Computed values

compound & case & method & remark & equilibrium trap charge state with EF at Ev of Si [e] & q at EF = E_CBM of Si [e] \\
\hline
B_Si at a Si dangling-bond site backed by three Si atoms near the Si(001)/HfO₂ interface & depth 0.6 Å in the Si, upper (001) face against HfO₂, interface 1 & TASK & one site in one model; shallow levels aren't counted & 0.00 & -1 \\